First-principles data

We ran vdW-DF-C09 on TiNi₆Ge₄ (P-6m2, #187) (remark: doubtful: it includes the strain energy of another functional's geometry) and found that its formation energy is -0.33 eV per atom.
We ran HSE06 hybrid DFT on NiNbZr₇ (Fmm2, #42) and found that its formation energy is 0.14 eV per atom.
When W3Cr2 (P4/mmm) is calculated with r²SCAN+rVV10 (remark: doubtful: it includes the strain energy of another functional's geometry), the formation energy is 0.14 eV per atom.
We ran OFR2 on Zr2AuAg (P4/mmm) (remark: doubtful: it includes the strain energy of another functional's geometry) and found that its formation energy is -0.26 eV per atom.
When Au₄ScCa (P4/mmm, #123) is calculated with SevenNet-l3i5 (machine-learned potential), the formation energy is -0.76 eV per atom.
We ran rev-vdW-DF2 on AlInGa4SeS5 (Cm) and found that its formation energy is -0.71 eV per atom.
When MoTi₂HfN₄ (P2/m, #10) is calculated with DFT (PBEsol), the formation energy is -1.55 eV per atom.
When Ti₅CN₄ (I4/mmm, #139) is calculated with rMS-RPBEl (remark: doubtful: it includes the strain energy of another functional's geometry), the formation energy is -1.49 eV per atom.